Computed values

| formula | symmetry | functional | result |
|---|---|---|---|
| Sc4GaAsTe2 | P2/m | r²SCAN | quadrupole coupling size (As) 4.13 MHz; highest NQR line (As) 2.06 MHz |
| BaAg2TiSe3S | P1 | r2SCAN+rVV10 | quadrupole coupling size (Ti) 13.2 MHz; highest NQR line (Ti) 2.59 MHz; field gradient Vzz (S) 4.23 ×10²¹ V/m²; field gradient's asymmetry (S) 0.26; quadrupole coupling size (S) 7.09 MHz; highest NQR line (S) 3.59 MHz |
| Pd2CuZn3Al3 | P-62m | r²SCAN | quadrupole coupling size (Cu) 12.2 MHz; highest NQR line (Cu) 6.11 MHz; field gradient Vzz (Zn) 2.85 ×10²¹ V/m²; field gradient's asymmetry (Zn) 0.52; quadrupole coupling size (Zn) 8.40 MHz; highest NQR line (Zn) 2.40 MHz |
| MoRuSi | Pnma | r²SCAN | quadrupole coupling size (Ru) 17.9 MHz; highest NQR line (Ru) 5.01 MHz; field gradient Vzz (Si) 1.57 ×10²¹ V/m²; field gradient's asymmetry (Si) 0.07 |
| Sr2CeCu2Se5 | C2/m | r²SCAN | quadrupole coupling size (Cu) 7.13 MHz; highest NQR line (Cu) 3.60 MHz |
| hexagonal MnPtGa | P63/mmc | r²SCAN | quadrupole coupling size (Ga) 41.2 MHz; highest NQR line (Ga) 20.6 MHz |
| Nb3AsN | Cmcm | r²SCAN | quadrupole coupling size (N) 0.950 MHz; highest NQR line (N) 0.722 MHz |
| BaBiAlO4 | P21/m | r²SCAN | quadrupole coupling size (Bi) 603 MHz; highest NQR line (Bi) 100 MHz; field gradient Vzz (Al) -1.53 ×10²¹ V/m²; field gradient's asymmetry (Al) 0.02; quadrupole coupling size (Al) 5.43 MHz; highest NQR line (Al) 1.63 MHz |
| CaMnRhGe2 | I-4m2 | r²SCAN | quadrupole coupling size (Mn) 10.5 MHz; highest NQR line (Mn) 2.84 MHz; field gradient Vzz (Rh) -1.57 ×10²¹ V/m²; field gradient's asymmetry (Rh) 0.99; field gradient Vzz (Ge) 5.88 ×10²¹ V/m²; field gradient's asymmetry (Ge) 0.83 |
| NaZn2BO4 | I-42m | r²SCAN | quadrupole coupling size (Zn) 16.6 MHz; highest NQR line (Zn) 4.98 MHz; field gradient Vzz (B) 0.014 ×10²¹ V/m²; field gradient's asymmetry (B) 0.00; quadrupole coupling size (B) 0.014 MHz; highest NQR line (B) 0.007 MHz |
| Cu2TiAl | P63/mmc | r²SCAN | quadrupole coupling size (Ti) 12.5 MHz; highest NQR line (Ti) 2.67 MHz; field gradient Vzz (Al) 3.15 ×10²¹ V/m²; field gradient's asymmetry (Al) 0.00; quadrupole coupling size (Al) 11.2 MHz; highest NQR line (Al) 3.35 MHz |
| TiV2Co | Immm | r²SCAN | quadrupole coupling size (V) 2.44 MHz; highest NQR line (V) 0.483 MHz; field gradient Vzz (Co) 3.52 ×10²¹ V/m²; field gradient's asymmetry (Co) 0.50; quadrupole coupling size (Co) 35.8 MHz; highest NQR line (Co) 7.47 MHz |
| Na2LiTlCl4 | Cmcm | r2SCAN+rVV10 | quadrupole coupling size (Li) 0.017 MHz; highest NQR line (Li) 0.008 MHz; field gradient Vzz (Tl) 2.26 ×10²¹ V/m²; field gradient's asymmetry (Tl) 0.16 |
| KLiB2Br8 | R-3 | r2SCAN+rVV10 | quadrupole coupling size (Li) 0.0095 MHz; highest NQR line (Li) 0.0047 MHz; field gradient Vzz (B) -0.159 ×10²¹ V/m²; field gradient's asymmetry (B) 0.00; quadrupole coupling size (B) 0.156 MHz; highest NQR line (B) 0.078 MHz |
| MgNi2Cu | I4/mmm | r²SCAN | quadrupole coupling size (Ni) 4.34 MHz; highest NQR line (Ni) 2.17 MHz; field gradient Vzz (Cu) -2.40 ×10²¹ V/m²; field gradient's asymmetry (Cu) 0.00; quadrupole coupling size (Cu) 12.8 MHz; highest NQR line (Cu) 6.39 MHz |
| ScPdAg | Cmcm | r²SCAN | quadrupole coupling size (Pd) 119 MHz; highest NQR line (Pd) 33.9 MHz; field gradient Vzz (Ag) -1.41 ×10²¹ V/m²; field gradient's asymmetry (Ag) 0.80 |
| HgZnO2 | I-42d | r²SCAN | quadrupole coupling size (O) 1.14 MHz; highest NQR line (O) 0.340 MHz |
| SrLaNi4Si2 | P-6m2 | r²SCAN | quadrupole coupling size (La) 91.7 MHz; highest NQR line (La) 19.6 MHz; field gradient Vzz (Si) 4.45 ×10²¹ V/m²; field gradient's asymmetry (Si) 0.00 |
| cubic KCoF3 | - | r2SCAN+U | quadrupole coupling size (Co) 99.2 MHz; highest NQR line (Co) 21.3 MHz; field gradient Vzz (F) 8.84 ×10²¹ V/m²; field gradient's asymmetry (F) 0.17 |
| Cs2NaSc3F12 | R-3m | r²SCAN | quadrupole coupling size (Na) 2.00 MHz; highest NQR line (Na) 1.00 MHz; field gradient Vzz (Sc) -4.88 ×10²¹ V/m²; field gradient's asymmetry (Sc) 0.24; quadrupole coupling size (Sc) 26.0 MHz; highest NQR line (Sc) 5.53 MHz |
| TlMnRuO6 | P312 | r²SCAN | quadrupole coupling size (O) 4.81 MHz; highest NQR line (O) 1.39 MHz |
| MnScIrO6 | P-31c | r2SCAN+U | quadrupole coupling size (Sc) 4.33 MHz; highest NQR line (Sc) 0.927 MHz; field gradient Vzz (O) 9.87 ×10²¹ V/m²; field gradient's asymmetry (O) 0.54; quadrupole coupling size (O) 6.11 MHz; highest NQR line (O) 1.74 MHz |
| NaAl(SO4)2 | C2/m | r²SCAN | quadrupole coupling size (Al) 2.73 MHz; highest NQR line (Al) 0.751 MHz; field gradient Vzz (S) -3.40 ×10²¹ V/m²; field gradient's asymmetry (S) 0.28; quadrupole coupling size (S) 5.70 MHz; highest NQR line (S) 2.89 MHz |
| Cu2PdAlSe4 | I-42m | r²SCAN | quadrupole coupling size (Al) 1.91 MHz; highest NQR line (Al) 0.572 MHz; field gradient Vzz (Se) 6.74 ×10²¹ V/m²; field gradient's asymmetry (Se) 0.98 |